Rh3Cu7 (No. 12) by r²SCAN → V/N 12.3 Å³/atom
Y3Cu4P4O2 (I4/mmm) by r²SCAN → V/N 15.2 Å³/atom
YInCl4 (No. 15) by r²SCAN+rVV10 → V/N 29.0 Å³/atom
Ca2Zn2In (Cmmm) by r²SCAN → V/N 24.1 Å³/atom
CuPdF4 (No. 7) by r²SCAN → V/N 12.6 Å³/atom
TlCeBr6 (No. 148) by r²SCAN+rVV10 → V/N 33.3 Å³/atom
Ba4SiAt4 (No. 12) by r²SCAN+rVV10 → V/N 48.3 Å³/atom
Na4Cr3VSe8 (No. 166) by r²SCAN → V/N 20.8 Å³/atom